Calculated properties

Task: estimate the r2SCAN meta-GGA result for tetragonal Mn3Pd12Ga in No. 99 (remark: the magnetic order is undecided).
Answer: net magnetic moment 0.3 μB per atom

Q: What does r2SCAN meta-GGA give for orthorhombic Zr2S3 in No. 70?
A: The net magnetic moment is 0.0 μB per atom.

Q: What does revTPSS give for tetragonal Sr2CuAl7 in No. 115?
A: The net magnetic moment is 0.0 μB per atom.

Q: What does r²SCAN+rVV10 give for monoclinic YBO3 in No. 14?
A: The net magnetic moment is 0.0 μB per atom.

Q: What does r2SCAN meta-GGA give for orthorhombic YZrB4 in No. 47?
A: The net magnetic moment is 0.0 μB per atom.

Task: estimate the r²SCAN+D4 result for rhombohedral As2Te2S in No. 166.
Answer: net magnetic moment 0.0 μB per atom

Task: estimate the DFT (PBEsol) result for cubic Sc31PdAg32 in No. 229.
Answer: net magnetic moment 0.0 μB per atom

Q: What does r2SCAN meta-GGA give for tetragonal TiFe2Al5 in No. 139?
A: The net magnetic moment is 0.6 μB per atom.

Task: estimate the r²SCAN+rVV10 result for triclinic Ca16Mg7TiBi16 in No. 1 (remark: the magnetic order is undecided).
Answer: net magnetic moment 0.1 μB per atom

Task: estimate the r²SCAN+rVV10 result for monoclinic SiO2 in No. 12.
Answer: net magnetic moment 0.0 μB per atom

Task: estimate the r²SCAN+rVV10 result for tetragonal AgCd2AlSe4 in No. 121.
Answer: net magnetic moment 0.0 μB per atom

Q: What does r²SCAN+rVV10 give for monoclinic In15VSe16S8 in No. 8 (remark: the magnetic order is undecided)?
A: The net magnetic moment is 0.1 μB per atom.

Task: estimate the r2SCAN meta-GGA result for rhombohedral MnF3 in No. 167.
Answer: net magnetic moment 1.0 μB per atom

Q: What does vdW-DF-cx give for rhombohedral PbGe4Te4Se in No. 160?
A: The net magnetic moment is 0.0 μB per atom.

Q: What does r²SCAN+rVV10 give for KAg in R-3m?
A: The net magnetic moment is 0.0 μB per atom.

Q: What does r²SCAN0 give for trigonal Ge3SiO8 in No. 154?
A: The net magnetic moment is 0.0 μB per atom.